First-principles data

When the (101) surface of tetragonal Sc$_{2}$RuIn (#123) (terminated by a half-occupied layer of In over Sc) is calculated with r2SCAN meta-GGA, the surface energy is 1.72 J/m2.
When the (101) surface of ThCr2Si2-type SrPd$_{2}$Sb$_{2}$ (terminated by a half-occupied layer of Sr over Pd) is calculated with r2SCAN meta-GGA, the surface energy is 0.72 J/m2.
We ran r2SCAN+rVV10 on the (100) surface of monoclinic HgIn$_{2}$Te$_{2}$ (#11) (terminated by Te over In, Te and HgIn) and found that its surface energy is 0.34 J/m2.
When the (001) surface of I-Cu$_{2}$WS$_{4}$ (terminated by 2 S over Cu$_{2}$W) is calculated with r2SCAN+rVV10, the surface energy is 0.17 J/m2.
When the (100) surface of L12 Pt$_{3}$Al (terminated by a half-occupied layer of Pt over PtAl) is calculated with r2SCAN meta-GGA, the surface energy is 2.14 J/m2.
We ran r2SCAN meta-GGA on the (110) surface of B2 TiRh (terminated by TiRh over TiRh) and found that its surface energy is 1.62 J/m2.
When the (101) surface of orthorhombic Y$_{2}$Ni$_{2}$Sn (#71) (terminated by a half-occupied layer of Ni over Y) is calculated with r2SCAN meta-GGA, the surface energy is 1.40 J/m2.
When the (010) surface of triclinic Na$_{4}$SnO$_{4}$ (#2) (terminated by O over O and 2 Na) is calculated with r2SCAN meta-GGA, the surface energy is 0.71 J/m2.
When the (010) surface of orthorhombic Ba$_{3}$Sb$_{2}$O (#55) (terminated by Ba over O) is calculated with r2SCAN+rVV10, the surface energy is 0.59 J/m2.
We ran r2SCAN meta-GGA on the (110) surface of orthorhombic LaIrGe$_{2}$ (#63) (terminated by La over Ge) and found that its surface energy is 1.22 J/m2.
When the (010) surface of triclinic NbSbF$_{10}$ (#2) (terminated by F over F and F) is calculated with r2SCAN+rVV10, the surface energy is 0.12 J/m2.
When the (111) surface of cubic Ba$_{2}$ZnTeO$_{6}$ (#225) (terminated by a half-occupied layer of Zn over BaO$_{3}$) is calculated with r2SCAN meta-GGA, the surface energy is 0.95 J/m2.